monoclinic HgMgZn₂SeTe₃ (Pm, No. 6) | PBEsol | cell volume per atom: 29.2 Å³ per atom
tetragonal LaPdMnGe₂ (I4̄m2, No. 119), at 5 GPa | LDA | average DOS within approximately ±0.2 eV of the Fermi level: 0.901 states/eV per atom | spin polarization ratio near the Fermi energy: -6.50 % | largest on-site spin moment: 2.655 μB